Computed values

formula  space group  method  formation energy [eV per atom]
cubic Ta2NbPt  Fm-3m  LDA  -0.28